1. Ru diffusion along the coincidence-site-lattice interface between Cu(111) and Ti(0001), heterointerface cell of 4:3 surface cells at 30°, Ti lattice strained to fit by -0.6% and -0.6%: RPBE (remark: the same calculation in r2SCAN missed its lab check; an idealized interface; metastable, as the host can rebuild around the defect; the defect probably lies lower away from the interface) energy of the Ru interstitial or interstitialcy above the most stable state of Ru there 1.06 eV
2. oxygen vacancy with incorporated hydrogen near the interface between amorphous La2O3 and the amorphous SiO2 beneath it, d_int = 0.5 Å (in a-La2O3, from interface #1): TASK (remark: one site in one model; a metastable level in HSE06; the glass itself may hold the carrier; includes a wider rearrangement of the stack; the same calculation in HSE06 missed its lab check) transition level above valence band of amorphous La2O3 (+1/0) 4.28 eV
3. the gas-phase ligand exchange MoF6 + Ga(CH3)3 → Mo(CH3)F5 + Ga(CH3)2F: transition-state theory with Eckart tunneling on r2SCAN-D4//ωB97X-D3(BJ) (ωB97X-V for some structures) (remark: not checked against measurements) log10 of the rate constant in cm³ molecule⁻¹ s⁻¹ (100 °C, high-pressure limit) -18.2, log10 of the rate constant in cm³ molecule⁻¹ s⁻¹ (200 °C, high-pressure limit) -17.5, log10 of the rate constant in cm³ molecule⁻¹ s⁻¹ (300 °C, high-pressure limit) -17.0, log10 of the rate constant in cm³ molecule⁻¹ s⁻¹ (400 °C, high-pressure limit) -16.7
4. dissociation of adsorbed COOH into adsorbed CO2 and H on the Hf/N-terminated HfN(100) surface: optB88-vdW//rev-vdW-DF2 (remark: the same calculation in rev-vdW-DF2 missed its lab check) activation barrier from the adsorbed reactant 1.04 eV
5. saddle point for the gas-phase Ti(OH)3F + H2O → Ti(OH)4 + HF protonolysis reaction, singlet pathway: ωB97X-D3(BJ) Ti-F distance (breaking bond) 2.24 Å, Ti-F Mayer bond order (breaking bond) 0.39, H-O distance (breaking bond) 1.20 Å, H-O Mayer bond order (breaking bond) 0.47, Ti-O distance (forming bond) 1.99 Å, Ti-O Mayer bond order (forming bond) 0.65
6. Ga2O3 in the amorphous state, O atom (bonded to 3 Ga; 2.57 Å from the defect) at an O vacancy (charge 0; the missing O was bonded to 3 Ga; nearest metals Ga at 2.1 Å, Ga at 2.1 Å, Ga at 2.3 Å, Ga at 3.0 Å and Ga at 3.2 Å): r2SCAN (remark: not checked against measurements; a learned potential made the glass; with the core hole its sign may differ) initial-state O 1s binding-energy shift (relative to its element's mean in the defect-free film) 0.69 eV, initial-state O 1s binding-energy shift (relative to the same atom without the defect) 0.50 eV
7. V2AlC [P63/mmc], Be migration by the vacancy mechanism, on Al's site, paired with a vacancy of Al: r2SCAN (remark: not checked against measurements; activation energies built on it missed their lab check) migration barrier (within the (001) plane) 0.88 eV, top of the highest hop in which the guest moves (above the lowest guest-vacancy pair) 0.79 eV
8. Pb-substituted perovskite BaTiO3 (4 Pb on Ba sites per 8 formula units), P42mc, one SQS, σij = 0: PBEsol (remark: not checked against measurements) lowest zone-center optical phonon (40-atom cell, no LO-TO splitting) 51 cm-1, highest zone-center optical phonon (40-atom cell, no LO-TO splitting) 788 cm-1
9. bare a-Al2O3 surface, C atom (bonded to 3 H and Al; one of 2 alike) of intact adsorbed AlMe3, θ = 0.90 nm⁻²: r2SCAN on r2SCAN+rVV10 geometries (remark: one small patch, and a learned potential made the glass; at best metastable, as a reacted form is lower) Bader charge of C (ground state) -0.76 e, Bader charge of C (with the core hole, counting its charge) -1.37 e, adsorbate's gain of Bader electrons with the core hole (which overstates the charge transfer) 0.06, range of the initial-state C 1s shifts over the like atoms (highest less lowest) 0.17 eV
10. gaseous WCl5(py), name: pentachloro(pyridine)tungsten: ωB97M-V//ωB97X-D3(BJ) (remark: not checked against measurements; far from the other functionals) vertical ionization energy 8.26 eV, adiabatic ionization energy 8.07 eV
11. amorphous InGaZnO4 with 6.9 OH/nm², band of the antisymmetric Ga-C stretch of CH3 bonded to Ga (one mode per cell) at the reacting site before the step O-GaMe2* + H2O → O-GaMe(OH)* + CH4 (earlier: GaMe3 binds at O-H and loses Me as CH4), lateral cell size 1.2 nm²: r2SCAN+rVV10 (remark: such values missed their lab check in r2SCAN+rVV10; one small patch, and a learned potential made the glass) harmonic wavenumber 602 cm-1, harmonic wavenumber with D in place of H 550 cm-1
12. Pd2Al3 [No. 164], freestanding 1.17-nm-thick (10-10)-oriented thin film, 10 atomic layers, symmetric Al termination: RPBE on rescaled r2SCAN geometries density of states at the Fermi level 0.274 states/(eV atom)
13. fluorinated anatase TiO2(101), with 5.2 terminal F and 5.2 bridging F per nm², 1.16 nm² cell: HSE06//r2SCAN+rVV10 highest occupied level of the slab's upper half (relative to vacuum) -10.49 eV, lowest unoccupied level of the slab's upper half (relative to vacuum) -6.50 eV
14. the reaction HCOOH* → HCOO* + H* on Ir(111) precovered with 2.9 PF3 per nm², 1.03 nm² cell: RPBE//rev-vdW-DF2 (remark: not checked against measurements) reaction energy (each species adsorbed separately) -0.32 eV
15. amorphous In-Ga mixed oxide with a molar In-to-Ga ratio of 1:1, O atom (bonded to 3 In and 1 Ga; 2.46 Å from the defect) at an O vacancy (charge 0; the missing O was bonded to 3 In and 1 Ga; nearest metals Ga at 1.6 Å, In at 2.1 Å, In at 2.3 Å, In at 2.6 Å and In at 3.2 Å): r2SCAN (remark: not checked against measurements; a learned potential made the glass; with the core hole its sign may differ) initial-state O 1s binding-energy shift (relative to its element's mean in the defect-free film) 0.19 eV, initial-state O 1s binding-energy shift (relative to the same atom without the defect) 0.10 eV
16. α-cristobalite SiO2(101) with 4.9 NH2 per nm², etch step (*O)2SiF2 + HF(g) + HF(g) → (*O)SiF3 + *OH + HF(g) (HF breaking the Si-O back bond, with a second HF as the proton's relay; once the site has reacted with 1 HF), periodic slab with a lateral area of 1.63 nm²: r2SCAN+rVV10 (remark: the surface is metastable, as it has a lower form) change in the cell's outward dipole (after the step, with any gaseous product gone, from the surface before the step) 0.04 e Å
17. Al [Fm-3m], Ru-N pair (Ru on Al's site and interstitial N), 108-site supercell: PBEsol on rescaled r2SCAN geometries (remark: not checked against measurements; may not be converged with the k-mesh; only an order of magnitude, with no vibrational entropy) log10 of the equilibrium pairing constant (the pairs' concentration over the product of the lone atoms', all per host atom, in dilute solution at 100 °C) 1.5, log10 of the equilibrium pairing constant (the pairs' concentration over the product of the lone atoms', all per host atom, in dilute solution at 400 °C) 1.3
18. bare (001) surface of the monoclinic polymorph of HfO2, ordered monolayer of the carboxylic acid C13H10O2 (R-COOH → RCOO* + H*, R = biphenyl-4-yl, H* on a surface anion), molecules packed at 3.79 per nm², 2 to a cell: r2SCAN+rVV10 on rev-vdW-DF2 geometries (remark: not checked against measurements; the surface may rebuild to a lower form; includes a rearrangement of the surface) reaction energy per molecule (from the uncoated surface and the gas, negative if favourable) -3.38 eV
19. substitutional hydrogen on an oxygen site, H_O, in amorphous indium tin zinc oxide (In:Sn:Zn = 1:1:1): r2SCAN (remark: a learned potential made the glass; not checked against measurements; leaves out levels buried in the valence band; some of its traps are shallow in r2SCAN, and may ionise in a larger cell) standard deviation over sites of the filled Kohn-Sham defect level (charge -1) 0.23 eV
20. amorphous In-Zn mixed oxide with a molar In-to-Zn ratio of 1:2, O atom (bonded to 1 In and 3 Zn; 3.62 Å from the defect) at an O vacancy holding one H (charge -1; as H on metal; the missing O was bonded to 4 Zn; nearest metals Zn at 1.6 Å, Zn at 1.6 Å, Zn at 1.8 Å, Zn at 2.1 Å and Zn at 3.3 Å): r2SCAN (remark: such values missed their lab check; a learned potential made the glass; it may ionize in a larger cell; metals trap two of the electrons, and in HSE06 such forms are almost never as stable as charge +1) quadrupole coupling C_Q of ¹⁷O 2.96 MHz, field-gradient asymmetry η 0.81
21. SiH(SiH3)F-H + CH3COOOH reaction (Si-H oxidation in water, cluster model of Si), reactants plus 3 explicit H2O, etchant conc. 1 M, multistep oxidative route: ωB97M-V/SMD//B3LYP-D4 (remark: this method missed its lab check) electronic energy of the reactant complex relative to the separated reactants -29.6 kJ/mol, electronic energy of the first transition state relative to the separated reactants (Si-O forms and H transfer) -10.0 kJ/mol, electronic energy of the intermediate relative to the separated reactants (adduct) -15.6 kJ/mol, electronic energy of the second transition state relative to the separated reactants (H-O forms, Si-H breaks, O-O breaks and H transfer) 41.0 kJ/mol, electronic energy of the product complex relative to the separated reactants -486.1 kJ/mol
22. amorphous In-Ga-Zn oxide (In:Ga:Zn = 1:1:2), H atom (neighbours Zn at 1.80 Å (which has 3 O), In at 1.87 Å (5 O), In at 2.38 Å (4 O); nearest O at 2.63 and 2.75 Å) at an O vacancy holding one H (charge 0; as H on metal; the missing O was bonded to 3 In and 1 Zn; nearest metals Zn at 1.9 Å, In at 2.0 Å, In at 2.3 Å, In at 2.6 Å and Zn at 3.7 Å): LAK on r2SCAN geometries (remark: a learned potential made the glass; it may ionize in a larger cell; this form is never the stable one in HSE06) net s spin on the atom (in its PAW sphere) 0.014 electrons
23. the gas-phase abstraction Pt(acac)2 + NH2 → Pt(CH3C(O)CHC(CH2)O)(acac) + NH3, acac: acetylacetonate: ωB97X-D3(BJ) Hirshfeld charge on the Pt in the first product 0.34 e, N-H distance (new bond in the second product) 1.01 Å, N-H Mayer bond order (new bond in the second product) 1.00, Hirshfeld charge on the N in the second product -0.33 e
24. the reaction CH3N(CH)CH* → CH3NCH* + CH* on Al/Ru-terminated RuAl(110): RPBE//rev-vdW-DF2 (remark: not checked against measurements) reaction energy (each species adsorbed separately) -0.89 eV